With DFT-r2SCAN, we obtain for the (201) facet of Nb4O5 in P4_2/nmc (remark: on (201), with the saddle 0.11 eV below the gas) a barrier to splitting gaseous H2 in r2SCAN of 0 eV.
With DFT-r2SCAN, we obtain for BiLaMg4O8 in P222_1 (ISPIN = 1) a formation energy of -2.48 eV/atom.
With DFT-r2SCAN, we obtain for C5Hf5Ti in C2/m a formation energy of -0.94 eV/atom.
Calculations on Al2GeS in I-42d with DFT-HSE06 yield a calculated least direct gap of 2.14 eV and a calculated band gap with spin-orbit coupling of 1.76 eV.
With r²SCAN, over all directions, we obtain for AcH3 in Fm-3m an electron effective mass of 0.53 m_e.
Calculations on the (221) surface of CaNi3Al2 in Cmmm (no spin) with DFT-r2SCAN yield a work function of 3.75 eV.
Calculations on GaLaO6Te in P-31c with DFT-HSE06 yield a calculated least direct gap of 5.40 eV.
With r²SCAN+rVV10, we obtain for Ge5As2Te8 in P-3m1 a density of 6.33 g/cm³, an energy above competing phases of 37 meV/atom and a cohesive energy of 3.11 eV/atom. In experiments on Ge5As2Te8 (P-3m1), the density is 6.3 g/cm³ (trigonal, X-ray density).
With DFT-r2SCAN, we obtain for the (001) facet of LiMn2N3 in Cmc2_1 an adsorption energy of whole H2 in r2SCAN of -0.05 eV.
With DFT-r2SCAN, we obtain for ScTi63 in Fmm2 a density of 4.57 g/cm³, an energy above competing phases of 27 meV/atom, a cohesive energy of 4.65 eV/atom and a states at Fermi level of 0.81 per eV per atom.
Calculations on Fe5AlSi4 in R-3m with DFT-r2SCAN yield a volume of 10.3 Å³/atom.
Calculations on OSr2Te in P4/nmm with DFT-HSE06 yield a calculated least direct gap of 2.84 eV and a calculated band gap with spin-orbit coupling of 2.62 eV.